Computed values

Compound	Symmetry	Method	Remark	Result	observed
zinc-blende InSb	F-43m	vdW-DF-cx	-	zone-centre transverse optical phonon frequency 172 cm⁻¹	zone-centre TO phonon 5.21 THz (single crystal, 298 K)
CsCl-type cesium iodide	Pm-3m	RPBE	-	zone-centre transverse optical phonon frequency 31.2 cm⁻¹	zone-centre TO phonon 62 cm⁻¹ (infrared reflectivity oscillator fit)
AlSb (aluminum antimonide)	F-43m	GGA-PBEsol	-	zone-centre transverse optical phonon frequency 311 cm⁻¹	zone-centre TO phonon 39.5 meV (single crystal, 300 K, p-type, infrared reflectivity)
osbornite (titanium nitride)	-	HSEsol	-	zone-centre transverse optical phonon frequency 568 cm⁻¹	-
LiH (lithium hydride)	Fm-3m	B3LYP	-	zone-centre transverse optical phonon frequency 538 cm⁻¹	zone-centre TO phonon 584 cm⁻¹ (table mostly at 300 K)
hexagonal cadmium sulphide	-	r²SCAN	the highest polar mode's	zone-centre transverse optical phonon frequency 231 cm⁻¹	zone-centre TO phonon 29 meV, or 234 cm⁻¹ (wurtzite, 298 K)
rock-salt manganese(II) oxide	-	GGA-PBEsol	the mean of the levels into which its lower symmetry splits it	zone-centre transverse optical phonon frequency 106 cm⁻¹	zone-centre TO phonon 268 cm⁻¹ (298 K, infrared absorption)
rutile tin dioxide	-	r2SCAN0	the highest polar mode's	zone-centre transverse optical phonon frequency 627 cm⁻¹	-
Li3NiCoMnO6	C2	revPBE+D3	the highest polar mode's	zone-centre transverse optical phonon frequency 584 cm⁻¹	-
alpha-molybdenum(VI) oxide	-	B3LYP	it relaxed far from the starting structure; the highest polar mode's	zone-centre transverse optical phonon frequency 1074 cm⁻¹	-
Cs2HfF6 (cesium hexafluorohafnate)	P-3m1	r2SCAN0	the highest polar mode's	zone-centre transverse optical phonon frequency 481 cm⁻¹	-
BaMnO3 (barium manganite)	P63mc	r2SCAN+D3	the highest polar mode's	zone-centre transverse optical phonon frequency 616 cm⁻¹	-
GdFeO3 (gadolinium orthoferrite)	Pnma	r2SCAN+U	the highest polar mode's	zone-centre transverse optical phonon frequency 543 cm⁻¹	-
galena (lead(II) sulfide)	-	optB88-vdW	-	zone-centre transverse optical phonon frequency 61.1 cm⁻¹	zone-centre TO phonon 67 cm⁻¹ (NaCl type, 77 K)
tetragonal bismuth chloride oxide	-	BLYP	it relaxed far from the starting structure; the highest polar mode's	zone-centre transverse optical phonon frequency 483 cm⁻¹	-
cubic STO	Pm-3m	optB86b-vdW	the highest polar mode's	zone-centre transverse optical phonon frequency 531 cm⁻¹	-
gurimite (barium orthovanadate)	-	r2SCAN+D4	the highest polar mode's	zone-centre transverse optical phonon frequency 875 cm⁻¹	-
zinc-blende InP	F-43m	optB88-vdW	-	zone-centre transverse optical phonon frequency 286 cm⁻¹	zone-centre TO phonon 304 cm⁻¹ (300 K, Raman)
fluorite cadmium fluoride	-	r2SCAN+D3	-	zone-centre transverse optical phonon frequency 230 cm⁻¹	zone-centre TO phonon 200 cm⁻¹ (fluorite, far-IR reflectance)
RuO2 (ruthenium(IV) oxide)	P42/mnm	HSEsol	the highest polar mode's	zone-centre transverse optical phonon frequency 667 cm⁻¹	-
wurtzite BeO	P63mc	r2SCAN0	the highest polar mode's	zone-centre transverse optical phonon frequency 757 cm⁻¹	zone-centre TO phonon 725 cm⁻¹ (wurtzite, single crystal, E1)
alpha-Sn	Fd-3m	PBE+D3	-	zone-centre transverse optical phonon frequency 180 cm⁻¹; ω_LO(q → 0) 180 cm⁻¹	zone-centre TO phonon 5.973 THz (α (diamond)), zone-centre LO phonon 6 THz, or 200 cm⁻¹ (α, 90 K, inelastic neutron scattering)
PbF2	Fm-3m	r2SCAN0	-	zone-centre transverse optical phonon frequency 98.6 cm⁻¹	zone-centre TO phonon 102 cm⁻¹ (fluorite, infrared-active F1u mode)
cubic aluminum phosphide	-	r²SCAN	-	zone-centre transverse optical phonon frequency 439 cm⁻¹	zone-centre TO phonon 440 cm⁻¹ (zincblende)